DFT results

| formula | space group | case | functional | remark | result | experiment |
|---|---|---|---|---|---|---|
| Hg2Cd2STe3 | Pmm2 | tellurium-site phosphorus (P_Te) (site 1 of 3), substitution level 1/12 | PET-OMat-S (machine-learned potential) | - | energy of substitution 1.0 eV | - |
| MoAl | Fd-3m | - | PBEsol | - | formation enthalpy -0.2 eV atom⁻¹ | - |
| Hg4Cd2Se3Te3 | Cm | mercury-site lithium (Li_Hg) (next to 2 Se and 2 Te), substitution level 1/12 | r2SCAN | - | energy of substitution -1.1 eV | - |
| RbK2TlCl4 | P2/m | Br substituting for Cl (next to 3 K, 1 Rb and 2 Tl), 1 in 16 | HSE06 | - | energy of substitution 0.3 eV | - |
| Ga2NP | P1 | phosphorus-site selenium (Se_P) (site 2 of 2), substitution level 1/8 | LDA | doubtful: it includes the strain energy of another functional's geometry | energy of substitution 0.4 eV | - |
| hexagonal GeO2 | - | - | r2SCAN0 | - | calculated largest Eg near the Fermi energy 6.604 eV; calculated E_gap (HOMO-LUMO) 6.604 eV | band gap 6.6 eV (hexagonal, quartz type) |
| TaMn2B4 | Immm | (010) surface, 6.2 Å film | r2SCAN | - | workfunction 4.9 eV | - |
| SrLi2AsH | Cmcm | - | LDA | - | calculated minimum direct energy gap 1.402 eV | - |
| EuRbAsS3 | P21/c | rubidium-site sodium (Na_Rb), substitution level 1/4 | MS-PBEl | - | total spin magnetic moment of the cell 28 μ_B; maximum atom-resolved spin moment 6.610 μ_B | - |
| Pt7HfCa2P3 | I-4m2 | neutral platinum vacancy defect (Vac_Pt) (site 1 of 4), 26-atom host supercell, chemical potentials taken from the elemental phases | HSE06 | doubtful: it includes the strain energy of another functional's geometry | energy of formation 2.4 eV | - |
| SnCuHf | P63mc | hafnium-site zirconium (Zr_Hf), substitution level 1/12 | r2SCAN+SOC | - | average DOS within approximately ±0.4 eV of the Fermi level 0.344 states/eV per atom | - |
| Pd7Sr3Si2 | C2/m | silicon-site bismuth (Bi_Si), substitution level 1/6 | BEEF-vdW | - | average DOS within approximately ±0.4 eV of the Fermi level 0.398 states/eV per atom | - |
| NbPt6In | P4/mmm | neutral C interstitial, 32-atom cell | HSEsol | - | average DOS within approximately ±0.4 eV of the Fermi level 0.472 states/eV per atom | - |
| GaTi5Sb2 | I4/mcm | neutral antimony vacancy defect (Vac_Sb), cell size N_atoms = 32 | HSE06 | - | average DOS within approximately ±0.4 eV of the Fermi level 0.567 states/eV per atom | - |
| TiSnS4 | I-4 | In substituting for Ti, 1 in 5 | PBEsol | - | total spin magnetic moment of the cell 0.999 μ_B; maximum atom-resolved spin moment 0.101 μ_B | - |
| 1T-TaS2 | - | tantalum-site hafnium (Hf_Ta), substitution level 1/9 | r2SCAN-L | - | average DOS within approximately ±0.4 eV of the Fermi level 0.459 states/eV per atom | - |